Simulation summary

H/Si(110) surface, H-covered everywhere but the reaction site, reaction SiH2Cl2(g) → SiH2Cl* + Cl* (dissociative adsorption) at two top atoms that surface each other across a trough (bare Si and bare Si), slab model with a 1.25 nm² lateral cell; transition-state theory on HSE06-D3(BJ)//r2SCAN+rVV10 (remark: r2SCAN+rVV10 missed its lab check on barriers; a lower path may exist); log10 of the rate of crossing the barrier in s⁻¹ (from the gas at 1 Torr, per free site, 400 °C) 1.6; log10 of the rate of crossing the barrier in s⁻¹ (from the gas at 1 Torr, per free site, 600 °C) 1.7; log10 of the rate of crossing the barrier in s⁻¹ (from the gas at 1 Torr, per free site, 800 °C) 1.8; log10 of the rate of crossing the barrier in s⁻¹ (from the gas at 1 Torr, per free site, 1000 °C) 1.8; log10 of the rate constant of crossing the barrier in s⁻¹ (from the adsorbed state, 400 °C) 9.1; log10 of the rate constant of crossing the barrier in s⁻¹ (from the adsorbed state, 600 °C) 9.7